## trigonal GaB3N2As2 [No. 156]
GFN1-xTB (tight binding) results
remark: without LO-TO splitting
highest phonon wavenumber at q = 0 (without LO–TO splitting): 918 cm⁻¹